Calculated properties

DFT-r2SCAN gives Ru2PdNi3GeSi2 (Amm2, #38) a mean distance from Ru to its 11 nearest neighbours of 2.676 Å.
DFT-r2SCAN gives Zr4Ru3Rh (Amm2, #38) a mean distance from Ru to its 11 nearest neighbours of 2.918 Å.